We ran DD-r²SCANH with spin-orbit coupling on orthorhombic GeS (space group Pnma) and found that its calculated band gap is 1.09 eV. Experimentally, it has a band gap of 1.8 eV (orthorhombic). We ran HSE06 on Al2S5Sr2 (space group No. 63) and found that its calculated band gap is 3.59 eV. We ran r2SCAN on Hf12Al4C9 (space group P-31m) and found that its calculated band gap is 0.00 eV. When AlLuO3 (space group No. 62) is calculated with HSEsol, the calculated band gap is 7.87 eV. When CuIr7La16O48 (space group No. 2) is calculated with r²SCANh, the calculated band gap is 0.85 eV. We ran r²SCAN+rVV10 on As3In3Mg2Te2 (space group No. 44) and found that its calculated band gap is 0.97 eV. We ran r²SCAN+U on Fe17O48P11V2 (space group No. 1) and found that its calculated band gap is 0.91 eV. We ran r2SCAN on Ca4MgO5 (space group R-3m) and found that its calculated band gap is 4.34 eV. When Ca2N2Sr (space group No. 12) is calculated with HSE06, the calculated band gap is 1.81 eV. When CaN2Zr (space group No. 166) is calculated with HSE06, the calculated band gap is 1.40 eV. When CsAsS6 (space group Pmn21) is calculated with r²SCAN+rVV10, the calculated band gap is 2.21 eV. We ran HSE06 on O2Sr (space group No. 142) and found that its calculated band gap is 5.28 eV.